DFT results

| crystal | symmetry | functional | magnetic moment [μB/atom] |
|---|---|---|---|
| CeIr2 | No. 227 | revTPSS | 0.0 |